First-principles data

Calculations on langasite-type SNGS with r2SCAN meta-GGA yield an rms vibrational amplitude of silicon in the c direction at 298 K of 0.071 Å, an rms vibrational amplitude of silicon in a direction perpendicular to c at 298 K of 0.073 Å, an rms vibrational amplitude of oxygen in the c direction at 298 K of 0.090 Å and an rms vibrational amplitude of oxygen in a direction perpendicular to c at 298 K of 0.100 Å.
Calculations on YWB₄ in Pbam with r2SCAN meta-GGA yield an Y rms displacement from equilibrium along a, ⟨u_a²⟩^(1/2), at 298 K of 0.053 Å, an rms displacement of Y along the b axis at 298 K of 0.053 Å, an rms vibrational amplitude of yttrium in the c direction at 298 K of 0.052 Å, a W rms displacement from equilibrium along a, ⟨u_a²⟩^(1/2), at 298 K of 0.041 Å, an rms displacement of W along the b axis at 298 K of 0.041 Å and an rms vibrational amplitude of tungsten in the c direction at 298 K of 0.042 Å.
With r2SCAN+rVV10, we obtain for Cd₂SnSiAs₄ in I-4 an rms vibrational amplitude of cadmium in the c direction at 298 K of 0.133 Å, an rms vibrational amplitude of cadmium in a direction perpendicular to c at 298 K of 0.129 Å, an rms vibrational amplitude of tin in the c direction at 298 K of 0.099 Å, an rms vibrational amplitude of tin in a direction perpendicular to c at 298 K of 0.104 Å, an rms vibrational amplitude of silicon in the c direction at 298 K of 0.093 Å and an rms vibrational amplitude of silicon in a direction perpendicular to c at 298 K of 0.096 Å.
With r2SCAN meta-GGA, we obtain for Mg₂CdO₃ in Cc a Mg rms displacement from equilibrium along a, ⟨u_a²⟩^(1/2), at 298 K of 0.082 Å, an rms displacement of Mg along the b axis at 298 K of 0.081 Å, an rms vibrational amplitude of magnesium in the c direction at 298 K of 0.084 Å, a Cd rms displacement from equilibrium along a, ⟨u_a²⟩^(1/2), at 298 K of 0.093 Å, an rms displacement of Cd along the b axis at 298 K of 0.092 Å and an rms vibrational amplitude of cadmium in the c direction at 298 K of 0.098 Å.